Computed values

Task: estimate the r2SCAN+rVV10 result for monoclinic Er₂HoCs₃S₆ (No. 12).
Answer: Er–S nearest-neighbor distance 2.74 Å, Ho–S nearest-neighbor distance 2.75 Å and Cs–S nearest-neighbor distance 3.44 Å

Task: estimate the r2SCAN+rVV10 result for C38H18O12S2 (P-1).
Answer: C–H nearest-neighbor distance 1.08 Å, C–O nearest-neighbor distance 1.36 Å, shortest C–C distance 1.38 Å and O–S nearest-neighbor distance 1.46 Å

Q: What does r²SCAN give for orthorhombic ZnRu₃Nb₂ (No. 65)?
A: The Nb–Ru nearest-neighbor distance is 2.61 Å and the Ru–Zn nearest-neighbor distance is 2.69 Å.

Task: estimate the r²SCAN result for hexagonal RuFe₃Hf₂ (No. 194).
Answer: shortest Fe–Fe distance 2.43 Å, Fe–Ru nearest-neighbor distance 2.55 Å and Hf–Ru nearest-neighbor distance 2.92 Å

Q: What does r²SCAN give for orthorhombic Ni₁₀Zr₇ (No. 64)?
A: The Zr–Ni nearest-neighbor distance is 2.59 Å and the shortest Ni–Ni distance is 2.62 Å.

Q: What does r2SCAN+rVV10 give for rhombohedral Cr₄PbSe₈ (No. 166)?
A: The Cr–Se nearest-neighbor distance is 2.50 Å and the Pb–Se nearest-neighbor distance is 2.97 Å.

Q: What does r²SCAN give for rhombohedral Ti₄CuS₈ (No. 166)?
A: The Ti–S nearest-neighbor distance is 2.42 Å and the Cu–S nearest-neighbor distance is 2.51 Å.

Task: estimate the r²SCAN result for tetragonal ZnIr₄Ca₂Si₃ (No. 115).
Answer: Ir–Si nearest-neighbor distance 2.37 Å, Ir–Zn nearest-neighbor distance 2.46 Å and Ca–Ir nearest-neighbor distance 3.12 Å

Task: estimate the r²SCAN result for tetragonal CuPd₂Fe (No. 139).
Answer: Fe–Pd nearest-neighbor distance 2.63 Å and Pd–Cu nearest-neighbor distance 2.63 Å

Q: What does r2SCAN+rVV10 give for C2H10K4N2OPbSe4 (P-1)?
A: The O–H nearest-neighbor distance is 0.98 Å, the N–H nearest-neighbor distance is 1.02 Å, the C–H nearest-neighbor distance is 1.10 Å, the H–Se nearest-neighbor distance is 2.38 Å, the Pb–Se nearest-neighbor distance is 2.62 Å and the K–O nearest-neighbor distance is 2.77 Å.

Task: estimate the r2SCAN+U result for K2MoO2(PO4) (Fmm2).
Answer: P–O nearest-neighbor distance 1.54 Å, Mo–O nearest-neighbor distance 1.76 Å and K–O nearest-neighbor distance 2.62 Å

Q: What does r²SCAN give for trigonal W₅V₅Ti₂ (No. 156)?
A: The V–W nearest-neighbor distance is 2.65 Å, the Ti–V nearest-neighbor distance is 2.67 Å and the shortest W–W distance is 2.67 Å.

Q: What does r²SCAN give for orthorhombic ZnPd₅Y₆ (No. 65)?
A: The Y–Pd nearest-neighbor distance is 2.99 Å and the Y–Zn nearest-neighbor distance is 3.05 Å.

Q: What does r²SCAN give for hexagonal Ga₃Zr₅S (No. 193)?
A: The Zr–S nearest-neighbor distance is 2.57 Å and the Zr–Ga nearest-neighbor distance is 2.85 Å.

Task: estimate the r2SCAN+U result for monoclinic PuNa₃I₆ (No. 5).
Answer: Pu–I nearest-neighbor distance 3.12 Å and Na–I nearest-neighbor distance 3.20 Å

Task: estimate the r²SCAN result for triclinic Na₃GaP₂O₈ (No. 2).
Answer: P–O nearest-neighbor distance 1.51 Å, Ga–O nearest-neighbor distance 1.88 Å and Na–O nearest-neighbor distance 2.24 Å